First-principles data

r2SCAN on r2SCAN+rVV10 geometries run on bare Ir(111), surface Ir atom (bonded to 9 Ir, and to Cl of the adsorbate; level with the adsorbate-free surface's top heavy atom; one of 6 alike) beside reacted Cl2 (split into 2 × Cl (on Ir)), coverage 0.98 per nm² (remark: other products may be lower) finished: Bader charge of Ir (ground state) = 0.04 e, Bader charge of Ir (with the core hole, counting its charge) = -0.11 e, range of the initial-state Ir 4f7/2 shifts over the like atoms (highest less lowest) = 0.09 eV